First-principles data

We ran r²SCAN+rVV10 on AuGaSe2 (Cc, No. 9) and found that its cell volume per atom is 23.8 Å³ per atom. We ran r²SCAN+U on Na2Ca3V2F12 (Cm, No. 8) and found that its cell volume per atom is 13.8 Å³ per atom. We ran DFT (PBE) on Ta3Fe2Si3 (Cmcm, No. 63) and found that its cell volume per atom is 13.9 Å³ per atom. We ran DFT (PBE) on Na3(SO4)Br (R3m, No. 160) and found that its cell volume per atom is 18.4 Å³ per atom.